Simulation summary

Ru₃PtGa₄ (R3̄m, No. 166), Cd on the Ga site (Cd(Ga)) (14-fold site), substitution level 1/16 | hybrid DFT (HSE06) | density of electronic states g(E) within roughly 0.4 eV on either side of the Fermi level 0.228 states/eV per atom
Ir₂Ga₉ (Pc, No. 7), Ge on the Ga site (Ge(Ga)) (site 4 of 9), substitution level 1/36 | vdW-DF-cx | density of electronic states g(E) within roughly 0.4 eV on either side of the Fermi level 0.230 states/eV per atom
Ir₂NiCu₂Al₃ (Cmm2, No. 35), Co on the Ni site (Co(Ni)), substitution level 1/4 | DFT (PBEsol) | density of electronic states g(E) within roughly 0.4 eV on either side of the Fermi level 0.563 states/eV per atom | spin polarisation of the electronic states near the Fermi level -9.90 % | total spin moment per cell 1.817 μ_B | maximum local spin moment 1.582 μ_B
TaPt₂Si₃, slab cut parallel to the (010) plane, roughly 9 angstroms thick, using the ordered phase's crystallographic axes | DFT (PBEsol) | vacuum work function 4.12 eV
HfTaMn₂ (P4/mmm, No. 123) | DFT (PBEsol) | cell parameter a 3.065 Å | c 6.159 Å | density ρ 13.46 g cm⁻³ | mean nearest-neighbour distance 2.640 Å | minimum atomic pair distance r_min 2.620 Å
Zr₂MoCu (Fm3̄m, No. 225), neutral H at an interstitial site (Hᵢ), 32 atoms per supercell, pure elements as reference | WC (remark: doubtful: it includes the strain energy of another functional's geometry) | formation enthalpy -0.48 eV
Hf₂TaIr (P4/mmm, No. 123) | DFT (r2SCAN) | density of electronic states g(E) within roughly 0.2 eV on either side of the Fermi level 0.765 states/eV per atom | Fermi velocity averaged over the Fermi surface 4.095 10⁵ m/s
CrGaB₂O₆ (R3̄, No. 148), neutral B monovacancy (V(B)), calculated in a cell of 40 atoms | DFT (PBEsol) | calculated widest band gap in the vicinity of the Fermi level 0.956 eV | calculated HOMO-LUMO gap 0.071 eV
Y₃GeTe₂ (C2/m, No. 12), Lu on the Y site (Lu(Y)) (site 2 of 2), substitution level 1/18 | DFT (PBEsol) | density of electronic states g(E) within roughly 0.4 eV on either side of the Fermi level 0.318 states/eV per atom
LaCoGe₂Si (Fmm2, No. 42) | r2SCAN+rVV10 | volume per atom 17.8 Å³/atom
TaTe₅ (Cmcm, No. 63), 2D sheet, 1L | r2SCAN+D3(BJ) | vacuum work function 4.12 eV
delafossite YCuO2 (R-3m), P substituting for Cu, 1 in 13 | hybrid DFT (HSE06) | calculated widest band gap in the vicinity of the Fermi level 2.039 eV | calculated HOMO-LUMO gap 2.039 eV | total spin moment per cell 2 μ_B | maximum local spin moment 0.496 μ_B; vs observed: undoped YCuO2 (phase not stated): optical gap 3.5 eV
(101̄0) ScCo₂ surface (P6₃/mmc, No. 194), 8.2 Å thin film | r2SCAN+rVV10 (remark: doubtful: it includes the strain energy of another functional's geometry) | surface energy γ 2.14 J/m²
beta-Nb₂C, B on the C site (B(C)) (site 2 of 2), substitution level 1/9 | optPBE-vdW | substitution energy E_sub 0.93 eV
Sr₂TlInI₆ (R3, No. 146), neutral Sr monovacancy (V(Sr)) (site 2 of 2), 30 atoms per supercell, pure elements as reference | DFT (r2SCAN) | formation enthalpy 5.47 eV
Mg₂SiGeO₆ (C2/m, No. 12) | vdW-DF2 | calculated VBM–CBM gap 2.80 eV